Q: What does r2SCAN+rVV10 give for the reaction C6H13S* → C6H13* + S* at a full inhibitor layer of hexanethiol (bound by HexSH → C6H13S* + ½ H2; 6.1 per nm²) on bare Cu(111) (1.48 nm² cell)?
A: The S-C distance at the transition state (a bond that the reaction breaks) is 2.63 Å, the lower bound on the transition state's imaginary frequency is 153 cm-1 and the zero-point correction to the activation barrier is -0.06 eV.